formula & system & method & remark & Si 2p binding energy shift with respect to the average in the interior of defect-free 4H-SiC [eV] \\
\hline
model 3 of SiO2 on polar 4H-SiC surfaces & Si atom (bonded to 2 O at 1.66 Å, 1 C at 1.89 Å and 1 Si at 2.50 Å; 1.4 Å from the defect's centre; 1.2 Å into the amorphous SiO2 from the interface at the C face (000-1) of 4H-SiC) at an O vacancy (charge 0; 1.7 Å into the amorphous SiO2 from the interface at the C face (000-1) of 4H-SiC) in a stack & HSE06 ΔSCF & atoms' shifts narrowly missed their lab check; one small model of the interface; the frozen core made Si's shifts 12% too large in test molecules; includes this model's interface dipole & 1.30 \\